Simulation summary

DFT-PBE run on Nb3N5 [Cmcm] finished: formation energy per atom = -0.88 eV per atom
DFT (LDA) run on ordered SrTi0.5Zr0.5O3 [P4/mcc] (remark: doubtful: it includes the strain energy of another functional's geometry) finished: formation energy per atom = -3.59 eV per atom
PBE+D3 run on ordered In0.5Al0.5N [P3m1] (remark: doubtful: it includes the strain energy of another functional's geometry) finished: formation energy per atom = -0.62 eV per atom
PBE+rVV10L run on Sn3TiS4Te2Se2 [Cm] (remark: doubtful: it includes the strain energy of another functional's geometry) finished: formation energy per atom = -0.51 eV per atom